First-principles data

Calculations on a free-standing (001) slab of antipolar orthorhombic (Pbca) Hf0.5Zr0.5O2 with 6 cation layers (10.0 × 5.2 × 5.1 Å indexing cell, Hf,Zr alternating planes, bare, 2 La_Hf with 1 V_O per 53 Å² cell, surface-cation-layer dopants) with one-shot HSE06 on r2SCAN+rVV10 orbitals and geometries (remark: not checked against measurements) yield a solution energy (taking up hexagonal La2O3 and giving off monoclinic HfO2) of -0.885 eV per La.